A Cl atom (in Cl3W; bonded to W, and to Rh of the surface) of the adsorbed product of the step WCl4* → WCl3* + Cl* (earlier: WCl5 dissociates at its bond to Cl) on bare (111)-oriented rhodium surface (θ = 1.01 nm⁻²) was studied in PBEsol ΔSCF on r2SCAN+rVV10 geometries (remark: not checked against measurements; the product may have lower forms), where its ΔBE(Cl 2p3/2) vs. Cl bonded to H in HCl(g) (adsorbate-free surface work function Φ added) equals -3.25 eV.

A Cl atom (bonded to Ge of the surface; accepting an H bond from O) of reacted Cl2 (split into Cl (on Ge) and Cl (with no bond to the surface)) on (2×1)-reconstructed Ge(100) surface with one Ge–OH and one Ge–H per dimer, all Ge–OH on the same side of the row (θ = 0.78 nm⁻²) was studied in r2SCAN ΔSCF on r2SCAN+rVV10 geometries (remark: not checked against measurements; other products may be lower), where its BE(Cl 2p3/2) − BE(Cl 2p3/2, Cl bonded to Cl in Cl2 gas) equals -4.53 eV, its Cl 2p3/2 core-level shift in the initial-state approximation (referenced to Cl bonded to Cl in gas-phase Cl2) equals -1.71 eV and its core-hole relaxation part of ΔE_B(Cl 2p3/2) w.r.t. Cl bound to a neighbouring Cl in gas-phase Cl2 equals -2.82 eV.

A Cl atom (bonded to Ti; one of 2 alike) of intact adsorbed TiCl4 on clean GaAs(110) (θ = 0.74 nm⁻²) was studied in HSE06 ΔSCF on r2SCAN+rVV10 geometries (remark: not checked against measurements), where its Cl 2p3/2 binding energy minus that of Cl bonded to Ti in gaseous TiCl4 equals -2.76 eV.

Within r2SCAN ΔSCF on r2SCAN+rVV10 geometries, a Cl atom (in ClMoO2; bonded to Mo) of reacted MoO2Cl2 (split into ClMoO2 (on O and Ti) and Cl (on Ti)) on bare rutile-phase TiO2 (110) substrate (θ = 0.87 nm⁻²) (remark: not checked against measurements; other products may be lower) is found to have a Cl 2p3/2 binding energy minus that of Cl bonded to Mo in gaseous MoO2Cl2 of -1.11 eV, a Cl 2p3/2 CLS in the initial-state approximation, relative to Cl bonded to Mo in isolated MoO2Cl2 molecules of 0.21 eV and a final-state contribution to the Cl 2p3/2 core-level shift relative to Cl bonded to Mo in gas-phase MoO2Cl2 of -1.32 eV.

A Cl atom (in Cl3Si; bonded to Si; one of 3 alike) of reacted SiCl4 (split into Cl3Si (on O) and Cl (with no bond to the surface)) on OH-terminated amorphous Ta2O5 (4.7 OH nm⁻²) (θ = 0.79 nm⁻²) was studied in r2SCAN ΔSCF on r2SCAN+rVV10 geometries (remark: not checked against measurements; one small patch, and a learned potential made the glass; the surface is metastable, as it has a lower form; other products may be lower), where its Cl 2p3/2 binding energy minus that of Cl bonded to Si in gaseous SiCl4 equals -2.44 eV, its Cl 2p3/2 CLS in the initial-state approximation, relative to Cl bonded to Si in isolated SiCl4 molecules equals -1.36 eV and its final-state contribution to the Cl 2p3/2 core-level shift relative to Cl bonded to Si in gas-phase SiCl4 equals -1.08 eV.

Within PBEsol ΔSCF on r2SCAN+rVV10 geometries, a Cl atom (in ClH2Si; bonded to Si) of the adsorbed product of the step O-H* + SiH2Cl2 → O-SiH2Cl* + HCl on hydroxylated w-ZnO(10-10), 3.0 OH_t + 3.0 OH_b + 3.0 H2O per nm² (θ = 0.75 nm⁻²) (remark: not checked against measurements; the product may have lower forms) is found to have a Cl 2p3/2 binding energy minus that of Cl bonded to Si in gaseous SiH2Cl2 of -2.05 eV.

A Cl atom (in Cl4W; bonded to W, and to Ti of the surface; one of 4 alike) of reacted WCl5 (split into Cl4W (on Si and Ti) and Cl (on Ti)) on clean (001) face of TiSi2 in the C54 structure (θ = 0.64 nm⁻²) was studied in PBEsol ΔSCF on r2SCAN+rVV10 geometries (remark: not checked against measurements; the thin slab distorts; the surface is metastable, as it has a lower form; other products may be lower), where its ΔBE(Cl 2p3/2) vs. Cl bonded to H in HCl(g) (adsorbate-free surface work function Φ added) equals -4.57 eV.

A Cl atom (bonded to B; one of 3 alike) of intact adsorbed BCl3 on Si0.5Ge0.5(100), with OH on each dimer's Si and H on its Ge, on alternate sides of the row (coverage 0.82 per nm²) was studied in PBEsol ΔSCF on r2SCAN+rVV10 geometries (remark: not checked against measurements; one random arrangement of the alloy), where its Cl 2p3/2 binding energy minus that of Cl bonded to B in gaseous BCl3 equals -3.06 eV.

Within r2SCAN ΔSCF on r2SCAN+rVV10 geometries, a Cl atom (bonded to 2 Hf of the surface; Cl-surface Hf 2.54 to 2.76 Å) of reacted Si2Cl6 (split into Cl4Si2 (on O) and 2 × Cl (on Hf)) on clean m-HfO2(001) (θ = 0.95 nm⁻²) (remark: not checked against measurements; the surface is metastable, as it has a lower form; other products may be lower) is found to have a Cl 2p3/2 binding energy minus that of Cl bonded to Si in gaseous Si2Cl6 of -2.86 eV, a Cl 2p3/2 CLS in the initial-state approximation, relative to Cl bonded to Si in isolated Si2Cl6 molecules of -1.43 eV and a final-state contribution to the Cl 2p3/2 core-level shift relative to Cl bonded to Si in gas-phase Si2Cl6 of -1.43 eV.

A Cl atom (in Cl4W; bonded to W) of reacted WCl6 (split into Cl4W (on Ru) and 2 × Cl (on Ru)) on bare (0001)-oriented ruthenium surface (θ = 0.99 nm⁻²) was studied in PBEsol ΔSCF on r2SCAN+rVV10 geometries (remark: not checked against measurements; other products may be lower), where its ΔBE(Cl 2p3/2) vs. Cl bonded to W in WCl6(g) (adsorbate-free surface work function Φ added) equals -2.32 eV.

A Cl atom (bonded to 2 Ga of the surface) of the adsorbed product of the step TiCl4 → TiCl3* + Cl* on bare β-Ga2O3(010) (coverage 0.73 per nm²) was studied in PBEsol ΔSCF on r2SCAN+rVV10 geometries (remark: not checked against measurements; the surface is metastable, as it has a lower form; the product may have lower forms), where its Cl 2p3/2 binding energy minus that of Cl bonded to Ti in gaseous TiCl4 equals -0.69 eV.

A Cl atom (bonded to W; Cl-W 2.30 Å) of intact adsorbed WCl5 on bare CoSi2(111), ending in a Si-Co-Si trilayer (coverage 0.91 per nm²) was studied in RPBE ΔSCF on r2SCAN+rVV10 geometries (remark: not checked against measurements; may be in another magnetic state; at best metastable, as a reacted form is lower), where its ΔBE(Cl 2p3/2) vs. Cl bonded to H in HCl(g) (adsorbate-free surface work function Φ added) equals -4.39 eV.

Within r2SCAN ΔSCF on r2SCAN+rVV10 geometries, a Cl atom (in Cl3Si; bonded to Si; one of 3 alike) of reacted SiCl4 (split into Cl3Si (on O) and Cl (on La)) on hydroxylated hexagonal La2O3(0001) with a surface OH concentration of 10.0 × 10¹⁴ cm⁻² (θ = 0.83 nm⁻²) (remark: not checked against measurements; one of several forms of this termination; the surface is metastable, as it has a lower form; other products may be lower; a little less sure, as it converged slowly) is found to have a Cl 2p3/2 binding energy minus that of Cl bonded to Si in gaseous SiCl4 of -2.90 eV and a final-state contribution to the Cl 2p3/2 core-level shift relative to Cl bonded to Si in gas-phase SiCl4 of -1.04 eV.

Within r2SCAN ΔSCF on r2SCAN+rVV10 geometries, a Cl atom (bonded to Al of the surface) of the adsorbed product of the step SiCl4 → SiCl3* + Cl* on bare (111)-oriented aluminum surface (θ = 0.91 nm⁻²) (remark: not checked against measurements; the product may have lower forms) is found to have a ΔBE(Cl 2p3/2) vs. Cl bonded to Si in SiCl4(g) (adsorbate-free surface work function Φ added) of -4.64 eV, a Cl 2p3/2 BE shift, initial-state part (adsorbate-free surface WF added, reference: Cl bonded to Si in gas-phase SiCl4) of -2.00 eV and an electronic relaxation part of the work-function-corrected chlorine 2p3/2 XPS shift vs. Cl attached to Si in SiCl4 vapour (Φ of the adsorbate-free surface added) of -2.64 eV.

A Cl atom (bonded to Al) of intact adsorbed AlMe2Cl on hydroxyl-free, siloxane-reconstructed α-quartz SiO2(0001) surface (θ = 0.70 nm⁻²) was studied in HSE06 ΔSCF on r2SCAN+rVV10 geometries (remark: not checked against measurements), where its ΔE_B(Cl 2p3/2) relative to gaseous Me2AlCl, Cl bonded to Al equals -1.34 eV.

A Cl atom (no bond to the surface; accepting 3 H bonds from N) of reacted HCl (split into Cl (with no bond to the surface) and H (on N)) on TiN(111), with a full layer of NH in the places of the next N (coverage 1.08 per nm²) was studied in r2SCAN ΔSCF on r2SCAN+rVV10 geometries (remark: not checked against measurements; an idealized termination; other products may be lower), where its ΔBE(Cl 2p3/2) vs. Cl bonded to H in HCl(g) (adsorbate-free surface work function Φ added) equals -7.93 eV, its Cl 2p3/2 BE shift, initial-state part (adsorbate-free surface WF added, reference: Cl bonded to H in gas-phase HCl) equals -4.69 eV and its electronic relaxation part of the work-function-corrected chlorine 2p3/2 XPS shift vs. Cl attached to H in HCl vapour (Φ of the adsorbate-free surface added) equals -3.24 eV.